DFT results

Compound & Space group & Case & Functional & Remark & E$_{surf}$ [J m-2] \\
\hline
Au$_{3}$Sb$_{2}$ & R$\bar{3}$m & (11$\bar{2}$0) slab, 5.9 Å slab & PBEsol & - & 0.8 \\
Mg$_{2}$Hf$_{2}$Ti & I4/mmm & (110) slab, 4.2 Å slab & r2SCAN & - & 1.4 \\
Ca$_{3}$Zn$_{2}$Ge$_{4}$ & C2/m & (010) slab, 4.2 Å slab & HISS & doubtful: it includes the strain energy of another functional's geometry & 0.9 \\
Cd3HgSe4 & Pmc21 & (110) surface, 11.3 Å film & HSE06 & - & 0.2 \\
zirconium dodecaboride (ZrB$_{12}$) & Fm$\bar{3}$m & (001) slab, 11.0 Å slab & r2SCAN+SOC & - & 4.0 \\
SrMgAu$_{5}$ & I$\bar{4}$m2 & (100) slab, 3.6 Å slab & r2SCAN & - & 1.0 \\
Ag3Sn4 & C2/m & (001) surface, 11.1 Å film & HSE12s & doubtful: it includes the strain energy of another functional's geometry & 0.6 \\
scheelite-type ScVO4 & I41/a & (101) surface, 13.2 Å film & PBEsol & - & 0.8 \\
ordered Ta$_{0.5}$Nb$_{0.5}$W$_{2}$ & P$\bar{3}$m1 & (11$\bar{2}$0) slab, 9.0 Å slab & r2SCAN+D3(BJ) & - & 3.7 \\
Sc$_{2}$RhZn & Fm$\bar{3}$m & (110) slab, 9.2 Å slab & r2SCAN+rVV10 & - & 1.6 \\
Zr$_{5}$Te$_{4}$ & I4/m & (001) slab, 5.7 Å slab & r2SCAN & - & 1.1 \\
Ta$_{6}$Cr$_{5}$Mn & Immm & (001) slab, 13.0 Å slab & HSE06 & doubtful: it includes the strain energy of another functional's geometry & 3.2 \\
Bi2O2Se & C2/c & (100) surface, 12.4 Å film & r2SCAN+D4 & - & 0.3 \\
BaPtGe & P2$_{1}$3 & (001) slab, 13.5 Å slab & PET-OMAD-S (machine-learned potential) & - & 0.9 \\
PtPd$_{2}$Ni$_{4}$ & R3m & (11$\bar{2}$0) slab, 4.0 Å slab & r2SCAN & - & 2.0 \\
cubic zirconium nitride & - & (001) slab, 20.5 Å slab & WC & doubtful: it includes the strain energy of another functional's geometry & 1.6 \\